DFT results

crystal; space group; functional; remark; energy of mixing from CdAlSbTe and CdGaSbTe in the R3m structure [meV/atom]
Cd3Al2GaSb3Te3; Cm; LDA; doubtful: it includes the strain energy of another functional's geometry; 1.227